First-principles data

- copper diffusion along the Σ5 (210)[001] symmetric tilt grain boundary in fcc rhodium: DFT-PBEsol (remark: the same calculation in r2SCAN missed its lab check) energy barrier for migration along [001] of the pair formed by Cu on a Rh site and a Rh vacancy 1.26 eV, energy barrier for migration along [1-20] of the pair formed by Cu on a Rh site and a Rh vacancy 1.61 eV, energy barrier for Cu interstitial or interstitialcy migration along [001] 1.43 eV, energy barrier for Cu interstitial or interstitialcy migration along [1-20] 1.94 eV